DFT results

formula & case & functional & remark & result \\
\hline
HI* → H* + I* on I-precovered Rh(111) (6.0 I atoms/nm²) & supercell area of 1.01 nm² & optB88-vdW//rev-vdW-DF2 & not checked against measurements & ΔEr (each adsorbed species calculated separately) -0.89 eV \\
Ru(0001) (clean surface) & reaction Hf(NMe2)4 → C8H23HfN4* + H* (by C-H scission; Hf(NMe2)4 = tetrakis(dimethylamido)hafnium) at a full inhibitor layer of isopropanol (bound by iPrOH → C3H7O* + ½ H2; 3.8 per nm²), less one molecule per cell,, surface cell area 1.57 nm² & rev-vdW-DF2//r2SCAN+rVV10 & not checked against measurements; no path to this product was searched; the inhibitors move aside, over an unknown barrier & adsorbed-product state energy with respect to the isolated reactants -0.92 eV \\
H2O_ad + O_ad → 2 OH_ad on the mixed Al–Ir termination of IrAl(110) & - & rev-vdW-DF2 & not checked against measurements & ΔEr (each adsorbed species calculated separately) -0.20 eV \\
reaction chain-C6* → CCCC* + C2* on Ru/Si-terminated CsCl-type RuSi(110) & chain-C6: a chain of bare carbon atoms & optB88-vdW//rev-vdW-DF2 & not checked against measurements; the surface itself rearranges & ΔEr (each adsorbed species calculated separately) 0.73 eV \\
bare C54-TiSi2(001) & reaction MoO2Cl2 → MoO2Cl* + Cl* at a full inhibitor layer of ethanol (bound by EtOH → C2H5O* + H*; 5.1 per nm²), less one molecule per cell,, 1.57 nm² cell & r2SCAN+rVV10 & not checked against measurements; other bonds change too; the inhibitors move aside, over an unknown barrier; the slab has a lower form & adsorbed-product state energy with respect to the isolated reactants -2.47 eV \\
dissociation of adsorbed SiHBr3 into SiBr3* and H* on Si-terminated NbSi2(10-12) & - & rev-vdW-DF2 & not checked against measurements & ΔEr (each adsorbed species calculated separately) -1.16 eV \\
a-Y2Si2O7 & reaction Y-O + H2O → Y-OH + H-O of one molecule with one Y-O bond, one site picked for a low TS, d(Y–O) = 2.39 Å, CN(attacked Y) = 8 O, CN(leaving O) = 1 Si + 2 Y, angles to the bond at O = 92°, 112° & r2SCAN on r2SCAN+rVV10 geometries & the same calculation in r2SCAN+rVV10 missed its lab check on reaction energies; a learned potential made the glass; other bonds change too; the search is unsure in glasses with a metal; the molecule falls apart with no barrier & E(product) − E(empty glass) − E(free molecule) -1.12 eV \\
otherwise clean Si(001)-2×1 with in-plane strain ε∥ = +3.0% & reaction Cl* + H* → HCl(g) (recombinative desorption) at neighbouring atoms of two dimers in one row (Si-Cl and Si-H), 2.51 nm² supercell & r2SCAN+rVV10 & not checked against measurements; a bare dimer is flat rather than buckled in some state; on this stretched face a flat dimer may be lower & reaction energy with products at infinite separation 2.87 eV; ΔEr to the adsorbed product state, prior to desorption 2.55 eV; energy cost of desorbing the gaseous product from the surface 0.32 eV \\
the reaction H2* + O* → OH* + H* on Mo(110) precovered with 10.7 O per nm² & 1.12 nm² cell & rev-vdW-DF2 & not checked against measurements; the layer rearranges into a lower form than its reference; the layer has a lower arrangement that the search missed & ΔEr (each adsorbed species calculated separately) -0.18 eV \\
OSG (SiCOH) with one methyl group per three Si atoms (modeled as Si30C10O55H30) & reaction Si-O + NH3 → Si-NH2 + H-O of one molecule with one Si-O bond, at a typical Si–O–Si linkage of 132°, breaking bond 1.61 Å, target Si bonded to 4 O, leaving O to 2 Si & rev-vdW-DF2 on r2SCAN+rVV10 geometries & the same calculation in r2SCAN+rVV10 missed its lab check on reaction energies; the glass is a bond-switching model & E(product) − E(empty glass) − E(free molecule) 0.83 eV \\
reaction Ti(CH3)(NH3)Cp2* → Ti(CH3)(NH2)Cp2* + H* on N/Ti-terminated TiN(100) & - & RPBE//rev-vdW-DF2 & this method puts whole depositions too far uphill & ΔEr (each adsorbed species calculated separately) 0.13 eV \\
surface reaction H2(ad) → 2 H(ad) on Ir(111) with coadsorbed CO (5.8 nm⁻²) & supercell area of 1.03 nm² & rev-vdW-DF2 & not checked against measurements & ΔEr (each adsorbed species calculated separately) -0.75 eV \\
surface reaction of acac ligands with adsorbed NH3 to adsorbed Hacac and NH2 on Pt(111) & Hacac: acetylacetone (enol), acac: acetylacetonate & r2SCAN+rVV10//rev-vdW-DF2 & not checked against measurements & ΔEr (each adsorbed species calculated separately) 0.26 eV \\
methylated amorphous SiO2 (a model of SiOCH), with 2.8 Si-CH3 and 1.4 OH per nm² & reaction [C2H3O2]* + Ru(EtCp)(NC4H4) → EtCp* + [C2H3O2]Ru(NC4H4) (Ru(EtCp)(NC4H4) = (ethylcyclopentadienyl)(pyrrolyl)ruthenium) at a full inhibitor layer of acetic acid (bound by AcOH + OH* → C2H3O2* + H2O; 0.7 per nm²), 1.45 nm² cell & ωB97M-V//r2SCAN+rVV10 & not checked against measurements; one patch of a glass that a learned potential made; the slab may have a lower form & reaction energy including product desorption, relative to the separated reactants 2.91 eV \\
reaction Mo((CH3)3CN)* → Mo* + (CH3)3CN* on Si-terminated hexagonal MoSi2(10-11) & - & optB88-vdW//rev-vdW-DF2 & this method puts whole depositions too far uphill & ΔEr (each adsorbed species calculated separately) 0.39 eV \\
a-Si3N4 with an areal density of 4.3 per nm² for NH2 and 4.3 per nm² for NH & reaction N-H* + SiH3(NiPr2) → N-SiH2(NiPr2)* + H2 (SiH3(NiPr2) = (diisopropylamino)silane), surface cell area 1.16 nm² & rev-vdW-DF2//r2SCAN+rVV10 & not checked against measurements; its edge-sharing tetrahedra may be unusually reactive; one patch of a glass that a learned potential made; the slab has a lower form & adsorbed-product state energy with respect to the isolated reactants -0.83 eV; reaction energy including product desorption, relative to the separated reactants -0.80 eV; E(separated products) − E(separated reactants), with the surface annealed -1.03 eV; reaction energy for desorption of the gaseous product 0.03 eV \\
NO(a) → N(a) + O(a) dissociation step on the Al-terminated RuAl(100) facet & - & RPBE//rev-vdW-DF2 & not checked against measurements & ΔEr (each adsorbed species calculated separately) -1.87 eV \\
elementary step CH2CHCH* + * → C2H2* + CH2* on Si-terminated NiSi2(111) & - & RPBE//rev-vdW-DF2 & not checked against measurements & ΔEr (each adsorbed species calculated separately) 1.16 eV \\
decomposition of adsorbed Ta(NH3)Cl4 to adsorbed Ta(NH2)Cl4 and adsorbed H on the nitrogen-terminated (10-11) face of ε-TaN & - & rev-vdW-DF2 & this method puts whole depositions too far uphill; a bond is so stretched that an adsorbate may be little more than its pieces & ΔEr (each adsorbed species calculated separately) -1.06 eV \\
the reaction cyclo[CH2CH2CHCHCH]* → CpH* + H* on Ni/Si-terminated NiSi(111) & - & optB88-vdW//rev-vdW-DF2 & not checked against measurements & ΔEr (each adsorbed species calculated separately) 0.38 eV \\
the reaction SiF2CH3* → CH3* + SiF2* on Si-terminated Mo5Si3(110) & - & rev-vdW-DF2 & not checked against measurements & ΔEr (each adsorbed species calculated separately) -0.04 eV \\
Co(0001) (clean surface) & reaction [C2H3O2]* + MoCl5 → Cl* + [C2H3O2]MoCl4* at a full inhibitor layer of acetic acid (bound by AcOH → C2H3O2* + ½ H2; 6.8 per nm²), surface cell area 1.47 nm² & optB88-vdW//r2SCAN+rVV10 & not checked against measurements; a chelated product may be lower; a product has no bond to the surface, and might desorb & adsorbed-product state energy with respect to the isolated reactants -1.83 eV \\
step in which adsorbed Al(CH3)3 and adsorbed ScI3 react to give adsorbed Al(CH3)3I and adsorbed ScI2 on Al/Sc-terminated Al3Sc(111) & - & optB88-vdW//rev-vdW-DF2 & this method puts whole depositions too far uphill; an adsorbate has partly split & ΔEr (each adsorbed species calculated separately) 1.00 eV \\
decomposition of surface-bound CH3NCHO to surface-bound CH3NCO and hydrogen adatom on Cu(111) & - & RPBE//rev-vdW-DF2 & not checked against measurements & ΔEr (each adsorbed species calculated separately) 0.91 eV \\
Cu native-oxide surrogate, Cu2O(100) with 5.6 bridging OH per square nanometer & reaction Ru(EtCp)2 → C14H17Ru* + H* (by C-H scission, and then H2O leaves to the gas; Ru(EtCp)2 = bis(ethylcyclopentadienyl)ruthenium) at a full inhibitor layer of (dimethylamino)trimethylsilane (bound by SiMe3(NMe2) + H* → SiC3H9* + C2H7N; 2.8 per nm²), less one molecule per cell,, surface cell area 1.43 nm² & rev-vdW-DF2//r2SCAN+rVV10 & not checked against measurements & adsorbed-product state energy with respect to the isolated reactants 0.48 eV; reaction energy including product desorption, relative to the separated reactants 1.07 eV \\
H-covered Si(001)-(2×1) with rebonded SB step edges, apart from the reacting sites & reaction BH3(g) → BH2* + H* (dissociative adsorption; BH2 goes to the Ge atom and H to the Si atom) at two neighbouring rebonded atoms at a step's foot (bare Si and bare Ge), 4.73 nm² supercell & rev-vdW-DF2//r2SCAN+rVV10 & not checked against measurements & reaction energy ΔE, separated reactants → product -2.18 eV \\
otherwise H-covered 4H-SiC(000-1) & reaction SiH2Cl* + H* → SiH2* + HCl(g) (elimination from an adsorbed fragment; the group's Cl leaves with the other site's H, and its Si atom bonds to that site) at two neighbouring top atoms (C-SiH2Cl and C-H), 0.98 nm² cell & HSE06-D3(BJ)//r2SCAN+rVV10 with a CCSD(T) cluster correction & not checked against measurements & reaction energy ΔE with the products at infinite separation 2.93 eV; reaction energy (to the adsorbed products, before desorption) 2.66 eV; ΔE for desorption of the volatile product 0.28 eV \\
otherwise bare GaN(10-10) & reaction In(CH3)3(g) + NH2* → NH(In(CH3)2)* + CH4(g) (exchange with a surface group; the two bonds swap partners) at a surface Ga atom, neighbouring N site occupied by H, cell area 1.32 nm² & HSE06-D3(BJ)//r2SCAN+rVV10 & not checked against measurements; other bonds change too & E_rxn (separated products vs. separated reactants) -2.41 eV; reaction energy from separated reactants to adsorbed products, before desorption -2.53 eV; energy cost of desorbing the gaseous product from the surface 0.11 eV \\
amorphous MoO3 surface bearing 4.1 OH groups per square nanometer, a model of the native oxide on Mo metal & reaction Ru(EtCp)(NC4H4) → C11H12NRu* + H* (by C-H scission; Ru(EtCp)(NC4H4) = (ethylcyclopentadienyl)(pyrrolyl)ruthenium), surface cell area 1.46 nm² & r2SCAN+rVV10 & not checked against measurements; one patch of a glass that a learned potential made & adsorbed-product state energy with respect to the isolated reactants -0.99 eV \\
amorphous HfO2 with 6.7 OH per nm² & reaction [C4H9O3P]H* + Ru(EtCp)2 → [C4H9O3P]Ru(EtCp)* + EtCpH (Ru(EtCp)2 = bis(ethylcyclopentadienyl)ruthenium) at a full inhibitor layer of butylphosphonic acid (bound by BuPO3H2 + OH* → PC4H10O3* + H2O; 3.3 per nm²), less one molecule per cell,, 1.19 nm² cell & ωB97M-V//r2SCAN+rVV10 & not checked against measurements; one patch of a glass that a learned potential made & adsorbed-product state energy with respect to the isolated reactants 0.63 eV; reaction energy including product desorption, relative to the separated reactants 1.34 eV \\
the reaction SiCl3CH2CHCH2* → SiCl2CH2CHCH2* + Cl* on Si-terminated PtSi(011) (axes b < a < c) & - & r2SCAN+rVV10//rev-vdW-DF2 & not checked against measurements & ΔEr (each adsorbed species calculated separately) -1.19 eV \\
H-passivated GaN(0001), except at the reaction site & reaction NH2* + H* → NH3(g) (recombinative desorption) at two neighbouring top atoms (B-NH2 and Ga-H), θ_H = 0.75 ML, cell area 1.05 nm² & rev-vdW-DF2//r2SCAN+rVV10 & not checked against measurements; the reference surface relaxed to a lower form & reaction energy with products at infinite separation 1.86 eV; ΔEr to the adsorbed product state, prior to desorption 0.69 eV; energy cost of desorbing the gaseous product from the surface 1.17 eV \\